DFT results

[LAK on r2SCAN geometries] am-InGaZnO4, O atom (bonded to 1 In, 1 Ga and 1 Zn; 3.75 Å from the defect) at interstitial H (charge -1; as H on metal; nearest metals Ga at 1.7 Å, Zn at 1.7 Å, Ga at 3.0 Å, In at 3.3 Å and Ga at 3.4 Å) (remark: such values missed their lab check; a learned potential made the glass; the structure isn't a minimum in HSE06; usually not the lowest form at this charge): electric quadrupole coupling constant C_Q of the O-17 nucleus = 4.40 MHz